Calculated properties

We ran the RPA on two polymorphs (on r²SCAN's orbitals) on BaNi2Ge2 in I4/mmm and found that its random-phase approximation (RPA) energy referenced to the alternative crystal structure is 31 meV per atom.
We ran the RPA on two polymorphs (on r²SCAN's orbitals) on monoclinic NiP2 in C2/c and found that its random-phase approximation (RPA) energy referenced to the alternative crystal structure is 5 meV per atom.